Calculated properties

crystal, space group, case, method, remark, surface energy [J/m2]
Cu₄Pt₅W(110) surface, P4/mmm, 7.8 Å film, HISS, doubtful: it includes the strain energy of another functional's geometry, 2.1
Ir₄Ru(100) surface, I4/m, 15.1 Å film, PET-OMAD-S (machine-learned potential), -, 3.5
Li2CaGe, Fm-3m, "(110) surface, 9.3 Å film", r2SCAN+D3(BJ)-ATM, -, 0.9
Al₄Cr₂Zr(101) surface, I4/mmm, 3.9 Å film, SevenNet-l3i5 (machine-learned potential), -, 1.7
Al₅Ga₂N₇(001) surface, C2/m, 12.8 Å film, PET-MAD-S 1.6+D3(BJ) (machine-learned potential), -, 2.1
Co₂IrHf₂(101) surface, P4/mbm, 9.1 Å film, r²SCAN, -, 2.3
Al₄InP₂As₃(100) surface, Imm2, 6.0 Å film, PBEsol, -, 0.9
alpha-TeVO₄(001) surface, -, 6.0 Å film, PBEsol, -, 0.5
Zn₃Pt(100) surface, Pmmn, 4.4 Å film, r2SCAN+SOC, doubtful: it includes the strain energy of another functional's geometry, 1.1
GaCuV₂(010) surface, P2₁/m, 9.4 Å film, r2SCAN+rVV10, -, 2.4
Mn₂GdSi₂(100) surface, I4/mmm, 7.7 Å film, SOGGA, doubtful: it includes the strain energy of another functional's geometry, 2.4
Ni₂PtCo(110) surface, P4mm, 3.7 Å film, HSE06, doubtful: it includes the strain energy of another functional's geometry, 1.7
CrP₂(100) surface, C2/m, 14.1 Å film, PET-MAD-S 1.6 (machine-learned potential), -, 1.5
TiSrSb₂(112̄0) surface, R3̄m, 6.2 Å film, PBEsol, -, 0.8
Zr₂Hf(101̄0) surface, P6/mmm, 17.1 Å film, LDA, doubtful: it includes the strain energy of another functional's geometry, 2.3
W₂Nb₅(100) surface, I4/mmm, 6.4 Å film, r²SCAN, -, 3.1
Co₃Ta₂Si(101̄0) surface, P6₃/mmc, 8.3 Å film, r²SCAN, -, 3.3
Ca₃SeC₃(112̄0) surface, P6̄m2, 10.1 Å film, WC, doubtful: it includes the strain energy of another functional's geometry, 0.9
AlIn₂Zr(100) surface, I4/mmm, 4.1 Å film, PBEsol, -, 1.4
Ga₂Zn₂Ca₂Sr(112̄0) surface, R3̄m, 9.0 Å film, PBEsol, -, 0.9
CaLi₂Br₄(010) surface, C2/m, 8.5 Å film, PET-MAD-S 1.6+D3(BJ) (machine-learned potential), -, 0.4
CdNaK₂F₆(100) surface, I4/m, 6.0 Å film, r2SCAN+SOC, doubtful: it includes the strain energy of another functional's geometry, 0.4
CdMgSeTe(112̄0) surface, R3m, 8.8 Å film, PBEsol, -, 0.3
Au5In2Sb2, P-3m1, "(11-20) surface, 4.1 Å film", HISS, doubtful: it includes the strain energy of another functional's geometry, 0.5
La2Ni2Ga, Cmmm, "(100) surface, 7.9 Å film", r²SCAN, -, 1.1
Zn2OSe, I-42d, "(110) surface, 7.2 Å film", HSE06, -, 0.5
Al₂GaSb₃(010) surface, Cc, 13.0 Å film, r2SCAN+D4, doubtful: it includes the strain energy of another functional's geometry, 0.7
Nb₃B₄(010) surface, Immm, 8.2 Å film, HSE06, doubtful: it includes the strain energy of another functional's geometry, 4.1
LaCa₄(112̄0) surface, R3̄m, 7.6 Å film, r²SCAN, -, 0.6
Pt₅Rh₄(110) surface, I4/mmm, 11.6 Å film, PET-MAD-S 1.6 (machine-learned potential), -, 2.2
Pb₂AcNaS₄(100) surface, I4/mmm, 5.9 Å film, PBEsol, -, 0.3
Pd₂Y₇S₂(010) surface, Imm2, 14.9 Å film, HISS, doubtful: it includes the strain energy of another functional's geometry, 1.4